Crystal & Symmetry & Case & Theory & Remark & Result \\
\hline
(101) surface of α-cristobalite SiO₂ bearing 2.4 trimethylsiloxy and 2.4 OH groups per square nanometer & - & C atom (bonded to 3 H and In; one of 3 alike) of intact adsorbed InMe3, coverage 0.61 per nm² & r2SCAN ΔSCF on r2SCAN+rVV10 geometries & not checked against measurements; one of several forms of this termination & C 1s core-level shift relative to C bonded to 3 H and In in gas-phase InMe3 -1.44 eV; initial-state part of the C 1s shift (relative to C bonded to 3 H and In in gaseous InMe3) -0.50 eV; final-state (screening) part of the C 1s shift (relative to C bonded to 3 H and In in gaseous InMe3) -0.94 eV \\
Si(100)(2×1) with 0.5 ML OH and 0.5 ML H paired on each dimer, with OH confined to one side of the row & - & C atom (in a molecule with no bond to the surface; bonded to 3 H and N; one of 2 alike) of intact adsorbed SiMe3(NMe2), coverage 0.85 per nm² & r2SCAN ΔSCF on r2SCAN+rVV10 geometries & not checked against measurements & C 1s binding energy shift vs. C bound to 3 H and N in gas-phase DMATMS -0.79 eV; initial-state term of the carbon 1s core-level shift (CLS), taking carbon bonded to 3 H and N in an isolated (CH₃)₃SiN(CH₃)₂ molecule as zero 0.46 eV; screening part of the carbon 1s core-level shift measured from C with 3 H and one N as bonded neighbours in SiMe3(NMe2) vapour -1.25 eV \\
0.25 ML O(hcp)/Ru(0001)-(2×2) & - & C atom (bonded to 3 H and O) of intact adsorbed MeOH, coverage 0.99 per nm² & r2SCAN ΔSCF on r2SCAN+rVV10 geometries & not checked against measurements & core-level C 1s binding-energy shift (relative to C bonded to 3 H and O in gaseous MeOH, after adding the adsorbate-free surface's work function) -0.95 eV; initial-state part of the C 1s shift (relative to C bonded to 3 H and O in gaseous MeOH, after adding the adsorbate-free surface's work function) 1.41 eV; final-state (screening) part of the C 1s shift (relative to C bonded to 3 H and O in gaseous MeOH, after adding the adsorbate-free surface's work function) -2.36 eV \\
bare (111)-oriented rhodium surface & - & C atom (bonded to 2 H and 2 C) of intact adsorbed EtCOOH, coverage 1.01 per nm² & r2SCAN ΔSCF on r2SCAN+rVV10 geometries & not checked against measurements; the hole is probably overscreened in this small cell; a charge-transfer final state, so the main line may lie higher & core-level C 1s binding-energy shift (relative to C bonded to 2 H and 2 C in gaseous EtCOOH, after adding the adsorbate-free surface's work function) -0.41 eV; final-state (screening) part of the C 1s shift (relative to C bonded to 2 H and 2 C in gaseous EtCOOH, after adding the adsorbate-free surface's work function) -1.56 eV \\
4H-SiC & P63mc & P on Si's site next to interstitial H, 4H polytype, charge 0, on the Si site with 4 C at 1.89 to 1.90 Å, atom: C with 3 Si at 1.90 to 1.91 Å and 1 P at 1.98 Å, 2.0 Å from the defect & HSE06 ΔSCF on r2SCAN geometries & such values missed their lab check & C 1s BE shift referenced to the same crystallographic site in the pristine host 0.18 eV; C 1s binding energy minus its site-averaged value in the defect-free lattice 0.21 eV \\
surface-hydroxylated m-ZrO₂(1̄11) (4.5 OH_br/nm²) & - & C atom (in C5H7O2; bonded to 3 H and C; one of 2 alike) of reacted acetylacetone (enol) (split into C5H7O2 (on Zr) and H (on O)), coverage 0.75 per nm² & HSE06 ΔSCF on r2SCAN+rVV10 geometries & not checked against measurements; other products may be lower & EB(C 1s) − EB(C 1s of C bonded to 3 H and C in gaseous Hacac, 1.49 Å from its heavy neighbor) -1.33 eV \\
Mo(110)-(2×1) with 0.5 ML of O in threefold hollow sites & - & C atom (bonded to 3 H and Si; one of 3 alike) of intact adsorbed SiMe3Cl, coverage 0.89 per nm² & RPBE ΔSCF on r2SCAN+rVV10 geometries & not checked against measurements; at best metastable, as a reacted form is lower; the hole is probably overscreened in this small cell & C 1s core-level shift relative to C bonded to 3 H and Si in gas-phase SiMe3Cl (adsorbate-free surface's work function added) -0.73 eV \\
bare amorphous InGaZnO4 & - & C atom (bonded to H, N and 2 C; one of 2 alike) of intact adsorbed SiH3(NiPr2), coverage 0.86 per nm² & HSE06 ΔSCF on r2SCAN+rVV10 geometries & not checked against measurements; one small patch, and a learned potential made the glass; partly dissociated, with a bond stretched by over 18%; at best metastable, as a reacted form is lower; a bond of the surface opens & core-level C 1s binding-energy shift (relative to C bonded to H, N and 2 C in gaseous SiH3(NiPr2)) 0.71 eV \\
clean (010) face of orthorhombic NiSi (Pnma, shortest axis b) & - & C atom (bonded to H and 2 C, and to Ni of the surface; one of 2 alike) of intact adsorbed CoCp(CO)2, coverage 0.89 per nm² & PBEsol ΔSCF on r2SCAN+rVV10 geometries & not checked against measurements; the thin slab distorts; the surface is metastable, as it has a lower form; partly dissociated, with a bond stretched by over 18%; a bond of the surface opens & core-level C 1s binding-energy shift (relative to C bonded to H, 2 C and Co in gaseous CoCp(CO)2, after adding the adsorbate-free surface's work function) -2.31 eV \\
hydroxylated m-HfO₂(1̄11) with terminal and bridging OH coverages of 2.3 and 2.3 nm⁻² & - & C atom (bonded to H, C and S; one of 2 alike) of intact adsorbed thiophene, coverage 0.76 per nm² & PBEsol ΔSCF on r2SCAN+rVV10 geometries & not checked against measurements & core-level C 1s binding-energy shift (relative to C bonded to H, C and S in gaseous thiophene) -0.73 eV \\
bare, unpassivated (100) TiN & - & C atom (bonded to H, C and N; 3.0 Å above the adsorbate-free surface's top heavy atom) of intact adsorbed imidazole, coverage 0.86 per nm² & r2SCAN ΔSCF on r2SCAN+rVV10 geometries & not checked against measurements; the hole is probably overscreened in this small cell & core-level C 1s binding-energy shift (relative to C bonded to H, C and N in gaseous imidazole, 1.37 and 1.37 Å from its heavy neighbours, after adding the adsorbate-free surface's work function) -1.73 eV; final-state (screening) part of the C 1s shift (relative to C bonded to H, C and N in gaseous imidazole, 1.37 and 1.37 Å from its heavy neighbours, after adding the adsorbate-free surface's work function) -2.92 eV \\
β-Si₃N₄(0001) termination carrying 6.0 NH₂ + 6.0 NH per nm² & - & C atom (in C7H13N2Zr; bonded to 3 H and N; one of 2 alike) of the adsorbed product of the step N-Zr(C5H5)(NMe2)2* + NH3 → N-Zr(C5H5)(NH2)(NMe2)* + HNMe2 (earlier: ZrCp(NMe2)3 binds at N-H and loses NMe2 as HNMe2), coverage 0.67 per nm² & HSE06 ΔSCF on r2SCAN+rVV10 geometries & not checked against measurements; the product may have lower forms & XPS chemical shift of C 1s relative to carbon bonded to 3 H and N in gaseous cyclopentadienyl tris(dimethylamino)zirconium -1.14 eV \\
bare α-Al2O3(0001) & - & C atom (bonded to N and 3 C; one of 2 alike) of intact adsorbed SiH2(NHtBu)2, coverage 0.73 per nm² & HSE06 ΔSCF on r2SCAN+rVV10 geometries & not checked against measurements; partly dissociated, with a bond stretched by over 18%; a bond of the surface opens & core-level C 1s binding-energy shift (relative to C bonded to N and 3 C in gaseous SiH2(NHtBu)2) -0.26 eV \\
SiO₂ layer on the 4H-SiC(112̄0) surface & - & C atom (bonded to 4 Si at 1.86 to 1.88 Å; 3.1 Å from the defect's centre; 5.3 Å into the 4H-SiC from the interface) at a C vacancy (charge 0; 3.8 Å into the 4H-SiC from the interface) in a stack & HSE06 ΔSCF & atoms' shifts narrowly missed their lab check; one small model of the interface & C 1s core-level shift relative to the mean binding energy inside defect-free 4H-SiC -0.13 eV \\